First-principles data

Ba(O2)3 [C2/c] / r2SCAN (remark: not an altermagnet) / spin polarisation of the current along its most favourable direction 0.00 % / maximal altermagnetic spin-splitting energy 0.00 eV / mean altermagnetic band splitting 0.000 eV
SrGaSn₅ [P1] / r2SCAN / density ρ 5.34 g/cc / energy relative to competing phases 102 meV atom⁻¹ / cohesive energy E_c 3.17 eV/atom / total density of states (TDOS) at E_F 0.54 per eV per atom
NbAl₂C₃ [P-3m1] / r2SCAN+rVV10 / heat of formation -0.28 eV/atom
Mn2NiGe [I-4m2] / r2SCAN / noncollinear stabilization energy relative to the most stable collinear configuration 38.9 meV per magnetic atom / energy lowering due to spin noncollinearity with the structure frozen 36.4 meV per magnetic atom / energy gain of noncoplanar order over the lowest coplanar or collinear state 0.0 meV per magnetic atom / energy gain of the lowest magnetic state found (collinear or noncollinear) over the trial's own order 38.9 meV per magnetic atom / angle between the nearest non-collinear spins 135 ° / resultant moment per magnetic site with spin orientations relaxed 0.00 μB